## hydroxylated h-La2O3(0001) with 10.0 OH nm⁻², reaction O-H* + HfCl4 → O-HfCl3* + HCl at a full inhibitor layer of aniline (bound by aniline + OH* → C6H6N* + H2O; 3.3 per nm²), less one molecule per cell,, lateral cell area 1.20 nm², under 10 Pa of gas
transition-state theory on optB88-vdW//r²SCAN+rVV10 results
remark: not checked against measurements; from a constrained structure, not a true saddle; the slab has a lower form; the surface has many forms, and lower ones may exist; the true top may be higher; with estimated vibrations
common logarithm of the net per-site reaction rate in s⁻¹ at 150 °C, competition from other reactions ignored: 4.2
common logarithm of the net per-site reaction rate in s⁻¹ at 250 °C, competition from other reactions ignored: 4.1
common logarithm of the net per-site reaction rate in s⁻¹ at 350 °C, competition from other reactions ignored: 4.1